{"formula": "rhombohedral BaTiO3", "sg": "R3m", "xc": "PW91", "computed smallest direct gap [eV]": 2.991, "experiment": "BaTiO3 (tetragonal, P4mm): smallest direct gap 3.13 eV (single crystal, 298 K, from k^2 extrapolation, optical absorption edge)"}
{"formula": "ordered Sn0.4Ge0.6Te", "sg": "No. 12", "xc": "rSCAN", "computed smallest direct gap [eV]": 0.161}
{"formula": "CeCuSnH", "sg": "P-3m1", "xc": "DFT-PBE", "remark": "doubtful: the gap is so narrow that the bands may be crossed or inverted", "computed smallest direct gap [eV]": 0.168}
{"formula": "HfSn3O8", "sg": "Pmmm", "xc": "HSEsol", "computed smallest direct gap [eV]": 2.927}
{"formula": "SnSSe", "case": "atomically thin sheet", "xc": "DFT-PBE", "computed smallest direct gap [eV]": 1.432}
{"formula": "Na2ZnGeO4", "sg": "C2221", "xc": "DFT-r2SCAN", "computed smallest direct gap [eV]": 3.329}
{"formula": "Ba2CaTi3O9", "sg": "No. 123", "case": "under biaxial strain of +1% in the (001) plane", "xc": "DFT (LDA)", "computed smallest direct gap [eV]": 1.888}
{"formula": "ScBN2", "sg": "No. 166", "xc": "r2SCAN+D3(BJ)-ATM", "computed smallest direct gap [eV]": 2.481}